DFT results

With transition-state theory with Eckart tunneling on PW6B95-D3(BJ)//ωB97X-D3(BJ), we obtain for the gas-phase ligand exchange SiBr4 + Zn(C2H5)2 → SiBr3CH2CH3 + Zn(C2H5)Br (remark: not checked against measurements) a log10 k at 100 °C (high-pressure limit, k in cm³ molecule⁻¹ s⁻¹) of -25.8, a log10 k at 200 °C (high-pressure limit, k in cm³ molecule⁻¹ s⁻¹) of -23.6, a log10 k at 300 °C (high-pressure limit, k in cm³ molecule⁻¹ s⁻¹) of -22.2 and a log10 k at 400 °C (high-pressure limit, k in cm³ molecule⁻¹ s⁻¹) of -21.2.

Calculations on the gas-phase reaction MoOF4 + Si(NH2)4 → MoO(NH2)F3 + SiF(NH2)3 (second reactant: a molecular model of an amino group; surface modeled: silicon nitride) with transition-state theory with Eckart tunneling on ωB97M-V//ωB97X-D3(BJ) (remark: not checked against measurements; overstated, as the saddle lies below the reactants) yield a log10 k at 100 °C (high-pressure limit, k in cm³ molecule⁻¹ s⁻¹) of -13.7, a log10 k at 200 °C (high-pressure limit, k in cm³ molecule⁻¹ s⁻¹) of -13.9, a log10 k at 300 °C (high-pressure limit, k in cm³ molecule⁻¹ s⁻¹) of -14.1 and a log10 k at 400 °C (high-pressure limit, k in cm³ molecule⁻¹ s⁻¹) of -14.1.

With transition-state theory with Eckart tunneling on ωB97M-V//ωB97X-D3(BJ), we obtain for the gas-phase silylation TaCl5 + SiH2Cl2 → Ta(SiHCl2)Cl4 + HCl (remark: not checked against measurements) a log10 k at 100 °C (high-pressure limit, k in cm³ molecule⁻¹ s⁻¹) of -36.3, a log10 k at 200 °C (high-pressure limit, k in cm³ molecule⁻¹ s⁻¹) of -31.7, a log10 k at 300 °C (high-pressure limit, k in cm³ molecule⁻¹ s⁻¹) of -28.6 and a log10 k at 400 °C (high-pressure limit, k in cm³ molecule⁻¹ s⁻¹) of -26.5.

With transition-state theory with Eckart tunneling on r2SCAN-D4//ωB97X-D3(BJ), we obtain for the gas-phase reaction Ru(C2H5)Cp(CO)2 + Si(NH2)4 → Ru(NHSi(NH2)3)(C2H5)(CO)2 + CpH (second reactant: a molecular model of an amino group; surface modeled: silicon nitride) (remark: not checked against measurements; another of the model's groups binds in the highest saddle, which may lie too low) a log10 k at 100 °C (high-pressure limit, k in cm³ molecule⁻¹ s⁻¹) of -26.3, a log10 k at 200 °C (high-pressure limit, k in cm³ molecule⁻¹ s⁻¹) of -24.3, a log10 k at 300 °C (high-pressure limit, k in cm³ molecule⁻¹ s⁻¹) of -22.9 and a log10 k at 400 °C (high-pressure limit, k in cm³ molecule⁻¹ s⁻¹) of -21.9.